Relaxed structures from a DFT study of RuSi (Pm-3m); under a constant hydrostatic pressure of 4 GPa, in tension along [111]

They can include metastable forms, forms that only their symmetry keeps from distorting, and reference structures, such as a clean host or a free molecule. Many lattices were held, and may come from another functional.

The crystal (RuSi), relaxed in r2SCAN with its tensile strain held at 1% and its other strains free, under a hydrostatic pressure of 4 GPa:
{"group": "R-3m", "cell": {"a": 4.086, "c": 5.073}, "sites": [["Ru", "3a", 0, 0, 0], ["Si", "3b", 0, 0, 0.5]]}

The crystal (RuSi), relaxed in r2SCAN with its tensile strain held at 2.5% and its other strains free, under a hydrostatic pressure of 4 GPa:
{"group": "R-3m", "cell": {"a": 4.066, "c": 5.148}, "sites": [["Ru", "3a", 0, 0, 0], ["Si", "3b", 0, 0, 0.5]]}

The crystal (RuSi), relaxed in r2SCAN with its tensile strain held at 5% and its other strains free, under a hydrostatic pressure of 4 GPa:
{"group": "R-3m", "cell": {"a": 4.036, "c": 5.274}, "sites": [["Ru", "3a", 0, 0, 0], ["Si", "3b", 0, 0, 0.5]]}

The crystal (RuSi), relaxed in r2SCAN with its tensile strain held at 7.5% and its other strains free, under a hydrostatic pressure of 4 GPa:
{"group": "R-3m", "cell": {"a": 4.009, "c": 5.399}, "sites": [["Ru", "3a", 0, 0, 0], ["Si", "3b", 0, 0, 0.5]]}

The crystal (RuSi), relaxed in r2SCAN with its tensile strain held at 10% and its other strains free, under a hydrostatic pressure of 4 GPa:
{"group": "R-3m", "cell": {"a": 3.984, "c": 5.525}, "sites": [["Ru", "3a", 0, 0, 0], ["Si", "3b", 0, 0, 0.5]]}

The crystal (RuSi), relaxed in r2SCAN with its tensile strain held at 12.5% and its other strains free, under a hydrostatic pressure of 4 GPa:
{"group": "R-3m", "cell": {"a": 3.959, "c": 5.65}, "sites": [["Ru", "3a", 0, 0, 0], ["Si", "3b", 0, 0, 0.5]]}

The crystal (RuSi), relaxed in r2SCAN with its tensile strain held at 15% and its other strains free, under a hydrostatic pressure of 4 GPa:
{"group": "R-3m", "cell": {"a": 3.936, "c": 5.776}, "sites": [["Ru", "3a", 0, 0, 0], ["Si", "3b", 0, 0, 0.5]]}

The crystal (RuSi), relaxed in r2SCAN with its tensile strain held at 17.5% and its other strains free, under a hydrostatic pressure of 4 GPa:
{"group": "R-3m", "cell": {"a": 3.911, "c": 5.901}, "sites": [["Ru", "3a", 0, 0, 0], ["Si", "3b", 0, 0, 0.5]]}

The crystal (RuSi), relaxed in r2SCAN with its tensile strain held at 20% and its other strains free, under a hydrostatic pressure of 4 GPa:
{"group": "R-3m", "cell": {"a": 3.889, "c": 6.027}, "sites": [["Ru", "3a", 0, 0, 0], ["Si", "3b", 0, 0, 0.5]]}

The crystal (RuSi), relaxed in r2SCAN with its tensile strain held at 27.5% and its other strains free, under a hydrostatic pressure of 4 GPa:
{"group": "R-3m", "cell": {"a": 3.822, "c": 6.404}, "sites": [["Ru", "3a", 0, 0, 0], ["Si", "3b", 0, 0, 0.5]]}

The crystal (RuSi), relaxed in r2SCAN with its tensile strain held at 30% and its other strains free, under a hydrostatic pressure of 4 GPa:
{"group": "R-3m", "cell": {"a": 3.801, "c": 6.529}, "sites": [["Ru", "3a", 0, 0, 0], ["Si", "3b", 0, 0, 0.5]]}

The crystal (RuSi), relaxed in r2SCAN with its tensile strain held at 32.5% and its other strains free, under a hydrostatic pressure of 4 GPa:
{"group": "R-3m", "cell": {"a": 3.779, "c": 6.655}, "sites": [["Ru", "3a", 0, 0, 0], ["Si", "3b", 0, 0, 0.5]]}

The crystal (RuSi), relaxed in r2SCAN with its tensile strain held at 25% and its other strains free, under a hydrostatic pressure of 4 GPa:
{"group": "R-3m", "cell": {"a": 3.844, "c": 6.278}, "sites": [["Ru", "3a", 0, 0, 0], ["Si", "3b", 0, 0, 0.5]]}

The crystal (RuSi), relaxed in r2SCAN with its tensile strain held at 22.5% and its other strains free, under a hydrostatic pressure of 4 GPa:
{"group": "R-3m", "cell": {"a": 3.866, "c": 6.152}, "sites": [["Ru", "3a", 0, 0, 0], ["Si", "3b", 0, 0, 0.5]]}

The crystal (RuSi), relaxed in PBEsol with its tensile strain held at 1% and its other strains free, under a hydrostatic pressure of 4 GPa:
{"group": "R-3m", "cell": {"a": 4.083, "c": 5.069}, "sites": [["Ru", "3a", 0, 0, 0], ["Si", "3b", 0, 0, 0.5]]}

The crystal (RuSi), relaxed in PBEsol with its tensile strain held at 2.5% and its other strains free, under a hydrostatic pressure of 4 GPa:
{"group": "R-3m", "cell": {"a": 4.063, "c": 5.144}, "sites": [["Ru", "3a", 0, 0, 0], ["Si", "3b", 0, 0, 0.5]]}

The crystal (RuSi), relaxed in PBEsol with its tensile strain held at 5% and its other strains free, under a hydrostatic pressure of 4 GPa:
{"group": "R-3m", "cell": {"a": 4.033, "c": 5.269}, "sites": [["Ru", "3a", 0, 0, 0], ["Si", "3b", 0, 0, 0.5]]}

The crystal (RuSi), relaxed in PBEsol with its tensile strain held at 7.5% and its other strains free, under a hydrostatic pressure of 4 GPa:
{"group": "R-3m", "cell": {"a": 4.005, "c": 5.395}, "sites": [["Ru", "3a", 0, 0, 0], ["Si", "3b", 0, 0, 0.5]]}

The crystal (RuSi), relaxed in PBEsol with its tensile strain held at 10% and its other strains free, under a hydrostatic pressure of 4 GPa:
{"group": "R-3m", "cell": {"a": 3.979, "c": 5.52}, "sites": [["Ru", "3a", 0, 0, 0], ["Si", "3b", 0, 0, 0.5]]}

The crystal (RuSi), relaxed in PBEsol with its tensile strain held at 12.5% and its other strains free, under a hydrostatic pressure of 4 GPa:
{"group": "R-3m", "cell": {"a": 3.955, "c": 5.646}, "sites": [["Ru", "3a", 0, 0, 0], ["Si", "3b", 0, 0, 0.5]]}

The crystal (RuSi), relaxed in PBEsol with its tensile strain held at 15% and its other strains free, under a hydrostatic pressure of 4 GPa:
{"group": "R-3m", "cell": {"a": 3.93, "c": 5.771}, "sites": [["Ru", "3a", 0, 0, 0], ["Si", "3b", 0, 0, 0.5]]}

The crystal (RuSi), relaxed in PBEsol with its tensile strain held at 17.5% and its other strains free, under a hydrostatic pressure of 4 GPa:
{"group": "R-3m", "cell": {"a": 3.905, "c": 5.897}, "sites": [["Ru", "3a", 0, 0, 0], ["Si", "3b", 0, 0, 0.5]]}

The crystal (RuSi), relaxed in PBEsol with its tensile strain held at 20% and its other strains free, under a hydrostatic pressure of 4 GPa:
{"group": "R-3m", "cell": {"a": 3.882, "c": 6.022}, "sites": [["Ru", "3a", 0, 0, 0], ["Si", "3b", 0, 0, 0.5]]}

The crystal (RuSi), relaxed in PBEsol with its tensile strain held at 22.5% and its other strains free, under a hydrostatic pressure of 4 GPa:
{"group": "R-3m", "cell": {"a": 3.858, "c": 6.148}, "sites": [["Ru", "3a", 0, 0, 0], ["Si", "3b", 0, 0, 0.5]]}

The crystal (RuSi), relaxed in PBEsol with its tensile strain held at 25% and its other strains free, under a hydrostatic pressure of 4 GPa:
{"group": "R-3m", "cell": {"a": 3.836, "c": 6.273}, "sites": [["Ru", "3a", 0, 0, 0], ["Si", "3b", 0, 0, 0.5]]}

The crystal (RuSi), relaxed in PBEsol with its tensile strain held at 30% and its other strains free, under a hydrostatic pressure of 4 GPa:
{"group": "R-3m", "cell": {"a": 3.791, "c": 6.524}, "sites": [["Ru", "3a", 0, 0, 0], ["Si", "3b", 0, 0, 0.5]]}

The crystal (RuSi), relaxed in PBEsol with its tensile strain held at 32.5% and its other strains free, under a hydrostatic pressure of 4 GPa:
{"group": "R-3m", "cell": {"a": 3.769, "c": 6.65}, "sites": [["Ru", "3a", 0, 0, 0], ["Si", "3b", 0, 0, 0.5]]}

The crystal (RuSi), relaxed in PBEsol with its tensile strain held at 35% and its other strains free, under a hydrostatic pressure of 4 GPa:
{"group": "R-3m", "cell": {"a": 3.747, "c": 6.775}, "sites": [["Ru", "3a", 0, 0, 0], ["Si", "3b", 0, 0, 0.5]]}

The crystal (RuSi), relaxed in PBEsol with its tensile strain held at 37.5% and its other strains free, under a hydrostatic pressure of 4 GPa:
{"group": "R-3m", "cell": {"a": 3.725, "c": 6.9}, "sites": [["Ru", "3a", 0, 0, 0], ["Si", "3b", 0, 0, 0.5]]}

The crystal (RuSi), relaxed in PBEsol with its tensile strain held at 27.5% and its other strains free, under a hydrostatic pressure of 4 GPa:
{"group": "R-3m", "cell": {"a": 3.814, "c": 6.399}, "sites": [["Ru", "3a", 0, 0, 0], ["Si", "3b", 0, 0, 0.5]]}

The crystal (RuSi), relaxed in RPBE with its tensile strain held at 1% and its other strains free, under a hydrostatic pressure of 4 GPa:
{"group": "R-3m", "cell": {"a": 4.133, "c": 5.131}, "sites": [["Ru", "3a", 0, 0, 0], ["Si", "3b", 0, 0, 0.5]]}

The crystal (RuSi), relaxed in RPBE with its tensile strain held at 2.5% and its other strains free, under a hydrostatic pressure of 4 GPa:
{"group": "R-3m", "cell": {"a": 4.112, "c": 5.207}, "sites": [["Ru", "3a", 0, 0, 0], ["Si", "3b", 0, 0, 0.5]]}

The crystal (RuSi), relaxed in RPBE with its tensile strain held at 5% and its other strains free, under a hydrostatic pressure of 4 GPa:
{"group": "R-3m", "cell": {"a": 4.081, "c": 5.334}, "sites": [["Ru", "3a", 0, 0, 0], ["Si", "3b", 0, 0, 0.5]]}

The crystal (RuSi), relaxed in RPBE with its tensile strain held at 7.5% and its other strains free, under a hydrostatic pressure of 4 GPa:
{"group": "R-3m", "cell": {"a": 4.052, "c": 5.461}, "sites": [["Ru", "3a", 0, 0, 0], ["Si", "3b", 0, 0, 0.5]]}

The crystal (RuSi), relaxed in RPBE with its tensile strain held at 10% and its other strains free, under a hydrostatic pressure of 4 GPa:
{"group": "R-3m", "cell": {"a": 4.026, "c": 5.588}, "sites": [["Ru", "3a", 0, 0, 0], ["Si", "3b", 0, 0, 0.5]]}

The crystal (RuSi), relaxed in RPBE with its tensile strain held at 12.5% and its other strains free, under a hydrostatic pressure of 4 GPa:
{"group": "R-3m", "cell": {"a": 4.001, "c": 5.715}, "sites": [["Ru", "3a", 0, 0, 0], ["Si", "3b", 0, 0, 0.5]]}

The crystal (RuSi), relaxed in RPBE with its tensile strain held at 15% and its other strains free, under a hydrostatic pressure of 4 GPa:
{"group": "R-3m", "cell": {"a": 3.976, "c": 5.842}, "sites": [["Ru", "3a", 0, 0, 0], ["Si", "3b", 0, 0, 0.5]]}

The crystal (RuSi), relaxed in RPBE with its tensile strain held at 17.5% and its other strains free, under a hydrostatic pressure of 4 GPa:
{"group": "R-3m", "cell": {"a": 3.952, "c": 5.969}, "sites": [["Ru", "3a", 0, 0, 0], ["Si", "3b", 0, 0, 0.5]]}

The crystal (RuSi), relaxed in RPBE with its tensile strain held at 20% and its other strains free, under a hydrostatic pressure of 4 GPa:
{"group": "R-3m", "cell": {"a": 3.929, "c": 6.096}, "sites": [["Ru", "3a", 0, 0, 0], ["Si", "3b", 0, 0, 0.5]]}

The crystal (RuSi), relaxed in RPBE with its tensile strain held at 22.5% and its other strains free, under a hydrostatic pressure of 4 GPa:
{"group": "R-3m", "cell": {"a": 3.905, "c": 6.223}, "sites": [["Ru", "3a", 0, 0, 0], ["Si", "3b", 0, 0, 0.5]]}

The crystal (RuSi), relaxed in RPBE with its tensile strain held at 25% and its other strains free, under a hydrostatic pressure of 4 GPa:
{"group": "R-3m", "cell": {"a": 3.883, "c": 6.35}, "sites": [["Ru", "3a", 0, 0, 0], ["Si", "3b", 0, 0, 0.5]]}

The crystal (RuSi), relaxed in RPBE with its tensile strain held at 30% and its other strains free, under a hydrostatic pressure of 4 GPa:
{"group": "R-3m", "cell": {"a": 3.839, "c": 6.604}, "sites": [["Ru", "3a", 0, 0, 0], ["Si", "3b", 0, 0, 0.5]]}

The crystal (RuSi), relaxed in RPBE with its tensile strain held at 32.5% and its other strains free, under a hydrostatic pressure of 4 GPa:
{"group": "R-3m", "cell": {"a": 3.817, "c": 6.731}, "sites": [["Ru", "3a", 0, 0, 0], ["Si", "3b", 0, 0, 0.5]]}

The crystal (RuSi), relaxed in RPBE with its tensile strain held at 35% and its other strains free, under a hydrostatic pressure of 4 GPa:
{"group": "R-3m", "cell": {"a": 3.795, "c": 6.858}, "sites": [["Ru", "3a", 0, 0, 0], ["Si", "3b", 0, 0, 0.5]]}

The crystal (RuSi), relaxed in RPBE with its tensile strain held at 37.5% and its other strains free, under a hydrostatic pressure of 4 GPa:
{"group": "R-3m", "cell": {"a": 3.773, "c": 6.985}, "sites": [["Ru", "3a", 0, 0, 0], ["Si", "3b", 0, 0, 0.5]]}

The crystal (RuSi), relaxed in RPBE with its tensile strain held at 40% and its other strains free, under a hydrostatic pressure of 4 GPa:
{"group": "R-3m", "cell": {"a": 3.751, "c": 7.112}, "sites": [["Ru", "3a", 0, 0, 0], ["Si", "3b", 0, 0, 0.5]]}

The crystal (RuSi), relaxed in RPBE with its tensile strain held at 42.5% and its other strains free, under a hydrostatic pressure of 4 GPa:
{"group": "R-3m", "cell": {"a": 3.729, "c": 7.239}, "sites": [["Ru", "3a", 0, 0, 0], ["Si", "3b", 0, 0, 0.5]]}

The crystal (RuSi), relaxed in RPBE with its tensile strain held at 27.5% and its other strains free, under a hydrostatic pressure of 4 GPa:
{"group": "R-3m", "cell": {"a": 3.861, "c": 6.477}, "sites": [["Ru", "3a", 0, 0, 0], ["Si", "3b", 0, 0, 0.5]]}
